Simulation summary

HSE run on InBeHgCuTe4 [I-4, No. 82] finished: calculated minimum direct energy gap = 1.43 eV, calculated fundamental gap including spin–orbit effects = 1.15 eV, ρ = 6.39 g/cm³, decomposition energy (negative if stable) = 12 meV per atom
HSE run on Cs8Hf2Zr2Ti11GeO35Te [P1] finished: calculated minimum direct energy gap = 3.87 eV
r2SCANh run on Mo3Fe2O12 [Pbcn, No. 60] finished: calculated minimum direct energy gap = 3.47 eV, ρ = 3.53 g/cm³, decomposition energy (negative if stable) = -17 meV per atom
HSE run on Nb2Sn2O7 [P-1, No. 2] finished: calculated minimum direct energy gap = 1.50 eV
r2SCAN+rVV10 run on CdHfO3·H2O [Amm2] finished: calculated minimum direct energy gap = 3.43 eV
HSE run on GaCuSiTe4 [I-4, No. 82] finished: calculated minimum direct energy gap = 2.08 eV
HSE run on Ga3LaTe6 [C2/c, No. 15] finished: calculated minimum direct energy gap = 1.27 eV
HSE run on Y3Al3Ti2O12 [Ia-3d] finished: calculated minimum direct energy gap = 2.63 eV, calculated fundamental gap including spin–orbit effects = 2.63 eV
HSE run on Ca3N2 [C2/m, No. 12] finished: calculated minimum direct energy gap = 1.51 eV; vs expt.: Ca3N2 (α, anti-bixbyite, Ia-3): band gap = 1.55 eV
HSE run on Ba4Sr5B6N12 [P-43m] finished: calculated minimum direct energy gap = 3.07 eV
HSE run on SnAu2BaSe4 [I222, No. 23] finished: calculated minimum direct energy gap = 1.46 eV, calculated fundamental gap including spin–orbit effects = 1.39 eV
HSE run on CdBe2Ge5As2Te2 [P-4m2, No. 115] finished: calculated minimum direct energy gap = 0.86 eV
HSE run on TaAsO4 [Cc, No. 9] finished: calculated minimum direct energy gap = 4.13 eV, calculated fundamental gap including spin–orbit effects = 4.12 eV
r2SCAN+rVV10 run on AlBe2CuTe4 [Pmn21, No. 31] finished: calculated minimum direct energy gap = 2.01 eV
r2SCAN+U+rVV10 run on RbFeCO6Se [R3, No. 146] finished: calculated minimum direct energy gap = 2.55 eV
HSE run on Au2CaF12 [P-4m2, No. 115] finished: calculated minimum direct energy gap = 3.79 eV